Computed values

crystal, symmetry, case, theory, electron affinity [eV]
orthorhombic Br₃KSn, Cmcm, "(100) slab, 8.6 Å thick film", DFT (PBEsol), 2.85
CsAlH2, Cmcm, "(100) surface, 14.8 Å film", r2SCAN+SOC, 1.73
AsSSi, -, two-dimensional (2D) nanosheet, HSE12s, 3.62
InAl3BAs5, R3m, "(11-20) surface, 7.9 Å film", TASK, 3.65
monoclinic Al₂Ga₃P₅, C2, "(100) slab, 4.3 Å thick film", DFT (PBEsol), 4.26
tetragonal FrH₂Na, P4/nmm, "(100) slab, 4.5 Å thick film", HSE06 hybrid DFT, 0.76
monoclinic O₇Sc₂V₂, C2/m, "(010) slab, 8.9 Å thick film", r2SCAN+D3(BJ), 3.28
monoclinic GeO₄Ti, C2/m, "(110) slab, 7.0 Å thick film", r2SCAN+D3(BJ), 4.70
monoclinic C₂CsN₅, C2/c, "(001) slab, 12.0 Å thick film", DFT-LDA, 2.41
orthorhombic BiO₈SbSc₂, Cmmm, "(010) slab, 3.5 Å thick film", HSE06 hybrid DFT, 4.91
tetragonal FIRb, I4/mmm, "(101) slab, 8.1 Å thick film", r2SCAN meta-GGA, 2.62
HfPtSe₆Sn, -, two-dimensional (2D) nanosheet, HSE06 hybrid DFT, 4.66